{"compound": "Ti2LaKO6", "space_group": "Fm-3m", "method": "GW (G0W0 from PBEsol)", "calculated band gap [eV]": 3.01}
{"compound": "BiSbSe3", "space_group": "R3m", "method": "r2SCAN+D3(BJ)", "calculated band gap [eV]": 0.15}